{"compound": "4H-SiC", "space_group": "P6₃mc, #186", "system": "substitutional Ni on the Si site (Ni_Si), 4H polytype, charge 0, spin 1, on the hexagonal site of Si, about Cs symmetry, nucleus: C with 3 Si at 1.87 to 1.91 Å and 1 Ni at 1.95 Å, 1.95 Å from the atom with the most spin, mean of 2 alike", "method": "DD-PBE0 on HSE06 geometries", "isotropic ¹³C hyperfine coupling constant [MHz]": 4.87, "dipolar ¹³C hyperfine coupling constant T (A∥ = a_iso + 2T) [MHz]": -3.60, "Voronoi atomic spin population ρ [electrons]": 0.045}